Simulation summary

When SiHCl3 on Co/Si-terminated CoSi(100) at an initial Co adatom coverage of 20.5 × 10¹⁴ cm⁻² (slab cell with a surface area of 1.17 nm²) is calculated with r2SCAN+rVV10//rev-vdW-DF2 (remark: the same calculation in rev-vdW-DF2 missed its lab check on clean surfaces; the energy of spin polarization is rev-vdW-DF2's; it may split as it lands; the slab's lower magnetic state isn't used), the adsorption energy E_ads (negative = bound) is -0.99 eV. When Cu(P(CH3)3)(acac) adsorbed on Al/Cu-terminated η2-CuAl(001) (axes b < c < a) (acac: acetylacetonate) is calculated with rev-vdW-DF2 (remark: this method missed its lab check), the adsorption energy E_ads (negative = bound) is -3.27 eV and the energy of formation from Cu(s), CH4(g), H2O(g), PH3(g) and H2(g) is 3.74 eV. When Al(CH3)3 adsorbed on the I-precovered (5.2 nm⁻²), Al/Sc-terminated Al3Sc(111) surface (slab cell with a surface area of 1.16 nm²) is calculated with r2SCAN+rVV10//rev-vdW-DF2 (remark: the same calculation in rev-vdW-DF2 missed its lab check on clean surfaces), the adsorption energy E_ads (negative = bound) is -0.66 eV. When HI on CO-precovered Ir(111) (7.8 CO/nm²) (slab cell with a surface area of 1.03 nm²) is calculated with r2SCAN+rVV10//rev-vdW-DF2 (remark: the same calculation in rev-vdW-DF2 missed its lab check on clean surfaces; the layer rearranges into a higher form than its reference, and a lower one may exist; an adsorbed state may be short-lived), the adsorption energy E_ads (negative = bound) is -0.50 eV and the change in adsorption energy relative to the clean surface (positive = weaker binding) is 0.36 eV.